{"compound": "OH-terminated amorphous Al2O3 (7.2 OH nm⁻²)", "system": "(cyclopentadienyl)indium adsorbed, 1.11 nm² cell", "method": "transition-state theory on optB88-vdW//r²SCAN+rVV10", "remark": "not checked against measurements; one patch of a glass that a learned potential made; the adsorbed molecule has a nearly broken bond; the slab has a lower form", "Arrhenius activation energy of molecular desorption at 250 °C [eV]": 1.00, "log10[k_des,mol (s⁻¹)] at 150 °C": 4.8, "log10[k_des,mol (s⁻¹)] at 250 °C": 7.1, "log10[k_des,mol (s⁻¹)] at 350 °C": 8.6, "log10[k_des,mol (s⁻¹)] at 450 °C": 9.7}
{"compound": "amorphous SiO2 with a methylated surface, used as a model of SiOCH, having 2.8 Si-CH3 and 1.4 OH per square nanometer", "system": "hexafluoroacetylacetone (enol) adsorbed, 1.45 nm² cell", "method": "transition-state theory on ωB97M-V//r²SCAN+rVV10", "remark": "not checked against measurements; one patch of a glass that a learned potential made; the slab may have a lower form", "Arrhenius activation energy of molecular desorption at 250 °C [eV]": 0.76, "log10[k_des,mol (s⁻¹)] at 150 °C": 9.1, "log10[k_des,mol (s⁻¹)] at 250 °C": 10.8, "log10[k_des,mol (s⁻¹)] at 350 °C": 12.0, "log10[k_des,mol (s⁻¹)] at 450 °C": 12.8}
{"compound": "amorphous Si3N4 surface with 4.3 NH2 nm⁻² and 4.3 NH nm⁻²", "system": "RuO4 adsorbed on a full inhibitor layer of methanesulfonic acid (bound by MeSO3H + NH2* → CH3SO3* + NH3; 3.4 per nm²), less one molecule per cell,, 1.16 nm² cell", "method": "transition-state theory on optB88-vdW//r²SCAN+rVV10", "remark": "not checked against measurements; one patch of a glass that a learned potential made; the slab has a lower form; with estimated vibrations", "Arrhenius activation energy of molecular desorption at 250 °C [eV]": 0.68, "log10[k_des,mol (s⁻¹)] at 150 °C": 7.3, "log10[k_des,mol (s⁻¹)] at 250 °C": 8.9, "log10[k_des,mol (s⁻¹)] at 350 °C": 9.9}
{"compound": "OH-terminated amorphous TiO2 (4.1 OH nm⁻²)", "system": "tetrakis(dimethylamido)titanium adsorbed on a full inhibitor layer of (dimethylamino)trimethylsilane (bound by SiMe3(NMe2) + H* → SiC3H9* + C2H7N; 3.4 per nm²), less one molecule per cell,, 1.46 nm² cell", "method": "transition-state theory on r²SCAN+rVV10", "remark": "not checked against measurements; one patch of a glass that a learned potential made; with estimated vibrations", "Arrhenius activation energy of molecular desorption at 250 °C [eV]": 0.78, "log10 of the desorption prefactor of the molecularly adsorbed species in s⁻¹ at 250 °C": 18.8, "log10[k_des,mol (s⁻¹)] at 150 °C": 9.6, "log10[k_des,mol (s⁻¹)] at 250 °C": 11.4, "log10[k_des,mol (s⁻¹)] at 350 °C": 12.5}